Fe2Ni3Rh (Cmmm, #65) | DFT-r2SCAN | C11 270 GPa | C12 171 GPa | C13 169 GPa | C22 261 GPa | C23 170 GPa | C33 300 GPa
C4H5CdN2O4P (P21/c) | r²SCAN+rVV10 | C11 41.9 GPa | C12 14.2 GPa | C13 12.3 GPa | C22 48.2 GPa | C23 29.8 GPa | C33 52.9 GPa
MnAl2SeS3 (P1, #1) | DFT-r2SCAN | C45 -0.2 GPa | C46 -0.6 GPa | C56 0.6 GPa
K2Pt(NO2)4Cl2 (P21/c, #14) | DFT-r2SCAN | C44 5.5 GPa | C55 10.6 GPa | C66 1.4 GPa | C15 1.2 GPa | C25 1.3 GPa | C35 -0.8 GPa
ErPS (Pnma, #62) | DFT-r2SCAN | C11 198 GPa | C12 14.8 GPa | C13 51.8 GPa | C22 224 GPa | C23 42.1 GPa | C33 175 GPa
Ba2LaMoO6 (P21/c) | r²SCAN+U | C11 184 GPa | C12 115 GPa | C13 105 GPa | C22 185 GPa | C23 70.4 GPa | C33 204 GPa
C6H18N4O4 (P21/c) | r²SCAN+rVV10 | C11 55.3 GPa | C12 11.6 GPa | C13 14.5 GPa | C22 19.0 GPa | C23 13.5 GPa | C33 20.2 GPa
L12 ScIr3 (Pm-3m) | DFT-r2SCAN | C11 358 GPa | C12 219 GPa | C44 179 GPa
Li2In (Cmcm, #63) | DFT-r2SCAN | C44 41.7 GPa | C55 7.1 GPa | C66 35.2 GPa
Na2In(CO3)(PO4) (P21/m) | DFT-r2SCAN | C46 1.4 GPa
Ag6ZrF12 (R-3, #148) | DFT-r2SCAN | C15 -1.2 GPa
Mo12Ge3Si (Pmmm, #47) | DFT-r2SCAN | C44 115 GPa | C55 115 GPa | C66 115 GPa
HfRhIrIn (I-4m2, #119) | DFT-r2SCAN | C11 297 GPa | C12 146 GPa | C13 164 GPa | C33 306 GPa | C44 109 GPa | C66 128 GPa
Ba3Pd2Pt7 (R-3m, #166) | DFT-r2SCAN | C11 196 GPa | C12 100 GPa | C13 90.8 GPa | C33 200 GPa | C44 49.2 GPa | C14 7.4 GPa
BaSiN2 (Cmce, #64) | DFT-r2SCAN | C44 27.6 GPa | C55 28.8 GPa | C66 21.5 GPa
YRhGa3 (Pm-3m, #221) | DFT-r2SCAN | C11 179 GPa | C12 83.0 GPa | C44 67.4 GPa